Calculations on Bi2Sb2SeTe5 (space group C2/m, #12) with PBE+D3(BJ) yield an enthalpy of formation of -0.2 eV per atom. Calculations on a 2D form of LuNbSe6 (space group Pm, #6) (2L) with PBE+D3(BJ) (remark: doubtful) yield an E_vac − E_F of 5.4 eV. Calculations on a (100)-oriented Si3GeSn2 surface (space group I-4m2, #119) (hydrogen-terminated film, 8.3 Å thick) with PW91 (remark: doubtful: it includes the strain energy of another functional's geometry) yield an excess energy per unit surface area vs. the bulk and free H2 molecules of 0.139 J m-2. Calculations on LaTiO3 (space group I4/mcm, #140) with GGA-PBEsol yield a N(E) within ~0.4 eV of E_F of 0.439 states/eV per atom.